Simulation summary

When Nb1 Sb1 Sc1 (I4/mmm, No. 139) is calculated with DFT-r2SCAN, the maximum ρλ over the transport axes is 18.4 ×10⁻¹⁶ Ω m².
We ran DFT-r2SCAN on Ag1 Ti2 (Cmcm, No. 63) and found that its maximum ρλ over the transport axes is 67.9 ×10⁻¹⁶ Ω m².